{"compound": "hydroxylated wurtzite ZnO(0001) (5.6 bridging OH/nm²)", "system": "surface Zn atom (bonded to 4 O; 1.3 Å below the adsorbate-free surface's top heavy atom; one of 3 alike) beside intact adsorbed SiHCl3, coverage 0.92 × 10¹⁴ cm⁻²", "method": "r2SCAN on r2SCAN+rVV10 geometries", "remark": "the slab has an unscreened polarization field; at best metastable, as a reacted form is lower; a bond of the surface opens", "Bader charge of Zn (ground state) [e]": 1.29, "Bader charge of Zn (with the core hole, counting its charge) [e]": 1.85, "range of the initial-state Zn 2p3/2 shifts over the like atoms (highest less lowest) [eV]": 0.13}